Computed values

At the mBJ level, Li4Na2PSb (Pmm2) shows an average electron effective mass of 1.02 m_0.
According to PBEsol, intermetallic Sc4Au3In (R-3m) has an average DOS within approximately ±0.2 eV of the Fermi level of 0.814 states/eV per atom.
According to GAM, intermetallic TaCuAl (Imma) has an atomic volume of 15 Å^3/atom.
According to r²SCAN, RbNa2SbO4 (I-42m) (+3% biaxial strain in the (001) plane) has a strain perpendicular to the (001) plane of -2.841 %.
According to LDA, O (P42/mnm) has a magnetic moment per atom of 1.0 Bohr magnetons per atom.
At the MS-PBEl level, 3R-TaS2 ((0001) plane strained biaxially by -2%) shows an average DOS within approximately ±0.2 eV of the Fermi level of 0.709 states/eV per atom and a mean magnitude of the group velocity on the Fermi surface of 2.847 10⁵ m/s.
According to r²SCAN, intermetallic Au3Sn4 (C2/m) has an average DOS within approximately ±0.2 eV of the Fermi level of 0.362 states/eV per atom, an isotropic shear modulus μ (Hill approximation) of 14.20 GPa, an E_VRH of 40.20 GPa, a Voigt-Reuss-Hill Poisson ratio ν_VRH of 0.415, a speed of sound (longitudinal, polycrystalline) of 3.053 km s⁻¹ and a polycrystalline transverse sound velocity of 1.161 km s⁻¹.
At the BLYP level, Hf2Ga (I4/mmm) shows a calculated VBM–CBM gap of 0.0 eV. In experiments on Hf2Ga (C16 (Al2Cu type), I4/mcm), the band gap is 0 eV (a metal, no gap).